## wurtzite AlN with 4.17% Ca on the cation sublattice and 4.17% O on the anion sublattice, fully relaxed Al46Ca2N46O2 supercell, one special quasi-random structure
LDA results
remark: the same calculation in r2SCAN+rVV10 missed its lab check
εxx^∞ (x ⊥ c): 4.47
ε∞ parallel to c: 4.68

## barium-doped tetragonal Hf0.5Zr0.5O2 (space group P42/nmc) with Ba on 9.38% of its cation sites and compensating vacancies on 4.69% of its O sites, fully relaxed Zr15Hf14Ba3O61 supercell, one special quasi-random structure
LDA results
remark: not checked against measurements; the tetragonal cell is distorted, and is tetragonal only on average
theoretical E_gap (counting any defect levels): 3.8 eV

## α-AlF3, zinc-on-aluminum substitution (ZnAl)
DD-RSH-CAM results
remark: a lower state may be missing; this method missed its lab check on levels
emission FWHM at 300 K for electron capture in charge state 0: 1.05 eV

## zinc-blende GaP, yttrium-on-gallium substitution (YGa), charge state q = 0
PBEsol (partly with r2SCAN force constants) + T-matrix results
remark: not checked against measurements; from a small supercell, whose images affect the defect strongly
phonon-scattering resonance frequency f_res: 1.7 THz

## elementary step MoO2(NH2)Br* → MoO2Br* + NH2* on the Mo/N termination of β-Mo2N(001)
optB88-vdW//rev-vdW-DF2 results
remark: this method puts whole depositions too far uphill
reaction energy at infinite separation of the adsorbed species: 0.77 eV

## SiH3-SnH3 cluster model of SiGeSn at the first transition state of silicon–tin bond scission by OH⁻ in water, 3 further explicit waters, etchant at 1 mol/L, associative path; at this point: Si-O forms
ωB97M-V/SMD//B3LYP-D4 results
Wiberg bond index (WBI) for the Si-Sn bond to the departing group: 0.98
IAO charge on the central Si atom: 0.38 e
IAO partial charge of the leaving tin atom: 0.51 e
Wiberg bond index (WBI) for the incipient Si–O bond: 0.15

## the gas-phase dissociation C6F12O⁺ → CF3CF2C(O)C(CF3)2⁺ (rearranged) + F, parent molecule: perfluoro(2-methyl-3-pentanone)
ωB97M-V//ωB97X-D3(BJ) results
remark: not checked against measurements
dissociation energy (T = 0 K): 1.42 eV

## low quartz (SiO2), magnesium–vacancy defect pair (MgSi–VO), charge +1, spin 1/2, about C1 symmetry, nucleus: Si with 4 O at 1.59 to 1.67 Å, 1.67 Å from the atom with the most spin
HSE06 results
remark: HSE06, which gave the structure, may spread the hole too far; the isotropic part lacks core polarization
smallest-magnitude principal value of the ²⁹Si hyperfine tensor: 30.9 MHz
intermediate-magnitude principal value of the ²⁹Si hyperfine tensor: 33.0 MHz
²⁹Si principal hyperfine coupling constant of largest magnitude: 34.0 MHz

## RuCp2 adsorbed on TiN(111), with a full layer of O in the places of the next N, and H on one O in three, coverage 1.08 per nm², intact
rev-vdW-DF2 results
remark: not checked against measurements; an idealized termination
adsorption energy, defined as E(adsorbate/surface) − E(surface) − E(free adsorbate): -0.80 eV

## isolated Ge adatom on H-passivated Si(111) with one H per top-layer Si atom
r2SCAN+rVV10 results
nearest H neighbor distance in the transition-state geometry of the most favorable hop: 1.97 Å
saddle-point height over the outermost atom of the clean surface, lowest-energy hopping path: 0.19 Å
absolute value of the Hirshfeld-projected spin moment on the adatom, easiest-hop TS: 0.00 Bohr magnetons

## gas-phase reaction Al(SMe)3 → Al(SMe)2 + SMe
ωB97M-V//PBE0-D3(BJ) results
remark: not checked against measurements
enthalpy of bond dissociation at 298 K: 374.2 kJ/mol
ΔG (298 K, 1 bar): 320 kJ/mol
ΔG (500 K, 1 bar): 281 kJ/mol
ΔG (700 K, 1 bar): 242 kJ/mol

## hydroxylated α-Al2O3(0001), with 15.3 bridging OH per nm², Br atom (bonded to 3 F, and to O of the surface) of intact adsorbed BrF3, coverage 0.73 per nm²
r2SCAN ΔSCF on r2SCAN+rVV10 geometries results
remark: not checked against measurements; less sure, as electrons probably drifted into a level that the hole pulls down
ΔEB(Br 3d5/2) relative to Br bound to 3 F in BrF3(g): -3.95 eV
final-state component ΔE_final of the Br 3d5/2 shift from Br bonded to 3 F in BrF3 gas: -2.20 eV